* La-Au-Ga compound La$_4$Au$_3$Ga (Pmm2, #25): DFT-r2SCAN states at the Fermi level per eV per atom of its element (La 5d) 1.02, states at the Fermi level per eV per atom of its element (La 4f) 0.12, states at the Fermi level per eV per atom of its element (Au 5d) 0.057, states at the Fermi level per eV per atom of its element (Ga 4s) 0.027, states at the Fermi level per eV per atom of its element (Ga 4p) 0.85
* C$_4$H$_8$N$_2$O (P2$_1$/c, #14): r²SCAN+rVV10 shifted to the HSE06 gap onset of direct absorption at 1 per μm 6.43 eV, calculated onset above band gap 0.15 eV, onset of direct absorption at 10 per μm 6.63 eV, direct absorption at 589 nm 0.00 per μm, efficiency of an ideal solar cell 0.5 μm thick by direct absorption 0.0 %
* Li4PbCoO6 (C2): DFT-HSE06 calculated least direct gap 3.05 eV, calculated band gap with spin-orbit coupling 2.90 eV
* CaPd4Ag2 (I4/mmm): DFT-r2SCAN interband ε2 (0.5 eV) 52, interband ε2 (0.75 eV) 45, interband ε2 (1 eV) 31, interband ε2 (1.25 eV) 20, interband ε2 (1.5 eV) 15, interband ε2 (2 eV) 14
* V-Ni-Al compound VNiAl (Cmcm, #63): DFT-r2SCAN reflectance (450 nm) 49 %, reflectance (550 nm) 54 %, reflectance (633 nm) 54 %, reflectance (650 nm) 54 %
* Tl$_5$FeCl$_8$ (thallium iron chloride) (F-43m, #216): r²SCAN+U+rVV10 mean Bader basin volume (Tl) 33.7 Å³, mean Bader basin volume (Fe) 11.3 Å³, mean Bader basin volume (Cl) 35.2 Å³
* Li$_2$AgBr$_3$ (lithium silver bromide) (Imm2, #44): r²SCAN+SOC valence spin splitting 0.00 meV, conduction spin splitting 0.00 meV
* C$_5$H$_8$ClNO$_3$ (P2$_1$2$_1$2$_1$, #19): r²SCAN+rVV10 electron mass (along a) 1.9 m_e, electron mass (along c) 6.6 m_e
* Ca-Ta-Ir-Al compound CaTaIr$_2$Al (I-4m2, #119), 193Ir Mössbauer parameters: DFT-r2SCAN isomer shift against Ir metal (Ir) 2.31 mm/s
* Sc-Fe-Co-Ga compound ScFe$_3$Co$_8$Ga$_4$ (R-3m, #166): DFT-r2SCAN mean Bader basin volume (Sc) 9.2 Å³, mean Bader basin volume (Fe) 10.7 Å³, mean Bader basin volume (Co) 12.4 Å³, mean Bader basin volume (Ga) 12.1 Å³
* C$_{14}$H$_{12}$CuN$_6$NiO$_2$ (C2/c, #15): r²SCAN+rVV10 shifted to the HSE06 gap refractive index at 589 nm (at 27° from c) 1.53, refractive index at 589 nm (along b) 1.89, refractive index at 589 nm (at 47° from a) 1.90
* Au$_5$ZnSb (gold zinc antimonide) (P4/mmm, #123): DFT-r2SCAN mean interband ε2 from 800 to 2500 nm 53
* Ti-Al-Pb compound Ti$_5$AlPb$_2$ (I4/mcm, #140): DFT-r2SCAN largest spin moment within a sphere 0.66 μB, best other order less best altermagnet -10 meV per magnetic atom
* Ca-La-Mg-Ni compound CaLa$_2$MgNi (P4/mmm, #123): DFT-r2SCAN nearest neighbours (Mg–Ni) 2.63 Å, nearest neighbours (La–Ni) 2.73 Å, nearest neighbours (Ca–La) 3.79 Å
* CaYSi$_4$ (calcium yttrium silicide) (I-4m2, #119): DFT-r2SCAN interband ε2 (0.5 eV) 37, interband ε2 (0.75 eV) 30, interband ε2 (1 eV) 30, interband ε2 (1.25 eV) 25, interband ε2 (1.5 eV) 26, interband ε2 (2 eV) 19
* diphosphorus trisulfide (Pmn2$_1$, #31): r²SCAN+rVV10 bulk modulus 18 GPa